Computed values

Crystal & Space group & Theory & Spin-orbit-induced spin splitting in the valence band [meV] & k-linear spin-splitting coefficient of the valence band [eV Å] & Energy separation of the spin-split conduction bands [meV] & Conduction-band spin-splitting coefficient α [eV Å] \\
\hline
K$_2$Re$_3$Se$_6$ & C2/c & r²SCAN with spin–orbit coupling & 0.00 & 0.00 & 0.00 & 0.00 \\
K$_2$PbCl$_2$F$_2$ & I4/mmm & r²SCAN with spin–orbit coupling & 0.00 & 0.00 & 0.00 & 0.00 \\
NaInZrBr$_6$ & P-31c & r²SCAN with spin–orbit coupling & 0.00 & 0.00 & 0.00 & 0.00 \\
Ag$_4$B$_9$Se$_9$ & P-1 & r²SCAN with spin–orbit coupling & 0.00 & 0.00 & 0.00 & 0.00 \\